Q: What does HSE06 with spin–orbit coupling give for marcasite-type ruthenium diantimonide?
A: The undoped electrical conductivity over relaxation time along the c axis at 300 K is 0.00011 ×10¹⁸ per Ω m s, the undoped electrical conductivity over relaxation time along the c axis at 600 K is 0.049 ×10¹⁸ per Ω m s and the undoped electrical conductivity over relaxation time along the c axis at 900 K is 0.55 ×10¹⁸ per Ω m s.

Task: estimate the HSE06 with spin–orbit coupling result for SnKSb (P6₃mc).
Answer: intrinsic a-axis conductivity per unit relaxation time (σ_a/τ) at T = 300 K 7.7e-06 ×10¹⁸ per Ω m s, intrinsic a-axis conductivity per unit relaxation time (σ_a/τ) at T = 600 K 0.011 ×10¹⁸ per Ω m s, intrinsic a-axis conductivity per unit relaxation time (σ_a/τ) at T = 900 K 0.17 ×10¹⁸ per Ω m s, undoped electrical conductivity over relaxation time along the c axis at 300 K 1.3e-05 ×10¹⁸ per Ω m s, undoped electrical conductivity over relaxation time along the c axis at 600 K 0.018 ×10¹⁸ per Ω m s and undoped electrical conductivity over relaxation time along the c axis at 900 K 0.24 ×10¹⁸ per Ω m s

Task: estimate the r²SCAN with spin–orbit coupling result for ordered Hg₀.₅Zn₀.₅S (Cm) (remark: The undoped crystal's own electrons and holes change the coefficient by 10 μV/K or more up to 10¹⁸ per cm³ at 900 K, and the second set's often at heavier doping and lower temperature too. Those values hang on the gap, and on giving electrons and holes the same relaxation time. r2SCAN usually makes a gap too narrow. HSE06 gives these bands a gap of 1.52 eV).
Answer: intrinsic σ/τ at 600 K 0.00069 ×10¹⁸ per Ω m s and intrinsic σ/τ at 900 K 0.024 ×10¹⁸ per Ω m s

Q: What does r²SCAN with spin–orbit coupling give for CdCu₂GeTe₃S (Cm) (remark: The undoped crystal's own electrons and holes change the coefficient by 10 μV/K or more up to 10¹⁸ per cm³ at 300 K, up to 10¹⁹ at 600 K and up to 10²⁰ at 900 K, and the second set's often at heavier doping and lower temperature too. Those values, of which some even have their sign reversed, hang on the gap, and on giving electrons and holes the same relaxation time. r2SCAN usually makes a gap too narrow. HSE06 gives these bands a gap of 0.66 eV)?
A: The conductivity-to-relaxation-time ratio (undoped, most conductive direction, 300 K) is 0.067 ×10¹⁸ per Ω m s, the conductivity-to-relaxation-time ratio (undoped, most conductive direction, 600 K) is 0.77 ×10¹⁸ per Ω m s, the conductivity-to-relaxation-time ratio (undoped, most conductive direction, 900 K) is 2.3 ×10¹⁸ per Ω m s, the σ/τ (no doping, second principal direction, T = 300 K) is 0.043 ×10¹⁸ per Ω m s, the σ/τ (no doping, second principal direction, T = 600 K) is 0.52 ×10¹⁸ per Ω m s and the σ/τ (no doping, second principal direction, T = 900 K) is 1.7 ×10¹⁸ per Ω m s.

Q: What does HSE06 with spin–orbit coupling give for Rh₂Th (P6₃/mmc)?
A: The intrinsic σ/τ at 300 K is 74 ×10¹⁸ per Ω m s, the intrinsic σ/τ at 600 K is 79 ×10¹⁸ per Ω m s and the intrinsic σ/τ at 900 K is 85 ×10¹⁸ per Ω m s.

Task: estimate the HSE06 with spin–orbit coupling result for ordered BaTe₀.₅Se₁.₅ (Immm).
Answer: intrinsic a-axis conductivity per unit relaxation time (σ_a/τ) at T = 300 K 47 ×10¹⁸ per Ω m s, intrinsic a-axis conductivity per unit relaxation time (σ_a/τ) at T = 600 K 46 ×10¹⁸ per Ω m s, intrinsic a-axis conductivity per unit relaxation time (σ_a/τ) at T = 900 K 46 ×10¹⁸ per Ω m s, intrinsic σ/τ along b at 300 K 770 ×10¹⁸ per Ω m s, intrinsic σ/τ along b at 600 K 740 ×10¹⁸ per Ω m s and intrinsic σ/τ along b at 900 K 720 ×10¹⁸ per Ω m s

Task: estimate the r²SCAN with spin–orbit coupling result for Ba₃Si₄ (P4₂/mnm) (remark: The undoped crystal's own electrons and holes change the coefficient by 10 μV/K or more up to 10¹⁹ per cm³ at 300 K, up to 10²⁰ at 600 K and up to 10²¹ at 900 K, and the second set's often at heavier doping and lower temperature too. Those values, of which some even have their sign reversed, hang on the gap, and on giving electrons and holes the same relaxation time. r2SCAN usually makes a gap too narrow. HSE06 gives these bands a gap of 0.33 eV).
Answer: intrinsic a-axis conductivity per unit relaxation time (σ_a/τ) at T = 300 K 0.46 ×10¹⁸ per Ω m s, intrinsic a-axis conductivity per unit relaxation time (σ_a/τ) at T = 600 K 2.8 ×10¹⁸ per Ω m s, intrinsic a-axis conductivity per unit relaxation time (σ_a/τ) at T = 900 K 6.7 ×10¹⁸ per Ω m s, undoped electrical conductivity over relaxation time along the c axis at 300 K 0.17 ×10¹⁸ per Ω m s, undoped electrical conductivity over relaxation time along the c axis at 600 K 1.5 ×10¹⁸ per Ω m s and undoped electrical conductivity over relaxation time along the c axis at 900 K 3.8 ×10¹⁸ per Ω m s

Task: estimate the r²SCAN with spin–orbit coupling result for SnAu₃P₇ (P2₁/m) (remark: The undoped crystal's own electrons and holes change the coefficient by 10 μV/K or more up to 10¹⁹ per cm³ at 300 K, up to 10²⁰ at 600 K and up to 10²⁰ at 900 K, and the second set's often at heavier doping and lower temperature too. Those values, of which some even have their sign reversed, hang on the gap, and on giving electrons and holes the same relaxation time. r2SCAN usually makes a gap too narrow. HSE06 gives these bands a gap of 0.47 eV).
Answer: smallest principal value of intrinsic σ/τ at 300 K 0.063 ×10¹⁸ per Ω m s, smallest principal value of intrinsic σ/τ at 600 K 0.60 ×10¹⁸ per Ω m s and smallest principal value of intrinsic σ/τ at 900 K 1.7 ×10¹⁸ per Ω m s